Calculated properties

Within mBEEF, Sb substituting for S in WMoSSe3 [Pmm2] (1 in 8) (remark: doubtful) is found to have a net spin moment of the cell of 0.251 μB and a largest spin moment on one atom of 0.060 μB.
Within r2SCAN, Mn substituting for In in GdInO3 [P63cm] (1 in 6) is found to have a net spin moment of the cell of 46 μB and a largest spin moment on one atom of 6.927 μB.
A neutral Cu antisite on the Hf site (CuHf) in KCuHfS3 (potassium copper hafnium sulfide) [Cmcm, orthorhombic] (simulation box of 36 atoms) was studied in PBEsol (remark: doubtful), where its net spin moment of the cell equals 0.279 μB and its largest spin moment on one atom equals 0.089 μB.
Within r2SCAN, a Te atom occupying a Cu lattice site (TeCu) in chalcopyrite-type CuPN2 (1 of 8 replaced) is found to have a net spin moment of the cell of 1 μB and a largest spin moment on one atom of 0.185 μB.
Within AM05, a neutral Cu monovacancy (VCu) (site 2 of 2) in MgCu2P2O8 [P1, triclinic] (simulation box of 26 atoms) is found to have a net spin moment of the cell of 1 μB and a largest spin moment on one atom of 0.559 μB.
Within PBEsol, a B atom occupying a Si lattice site (BSi) (site 2 of 3) in ZnSi3O7 [Cc, monoclinic] (1 of 12 replaced) (remark: doubtful: the moment doesn't fit the electron count, so bands are partly filled on this k-mesh) is found to have a net spin moment of the cell of 0.869 μB and a largest spin moment on one atom of 0.089 μB.
A Mn atom occupying a Li lattice site (MnLi) in CsLiHgTe2 (cesium lithium mercury telluride) [I-4m2, tetragonal] (1 of 5 replaced) was studied in TASK (remark: doubtful: the moment doesn't fit the electron count, so bands are partly filled on this k-mesh), where its net spin moment of the cell equals 5.35 μB and its largest spin moment on one atom equals 4.522 μB.
A Hg atom occupying a Cu lattice site (HgCu) in BaCu2O2 (barium copper oxide) [I41/amd, tetragonal] (1 of 12 replaced) was studied in r²SCAN+rVV10, where its net spin moment of the cell equals 1 μB and its largest spin moment on one atom equals 0.192 μB.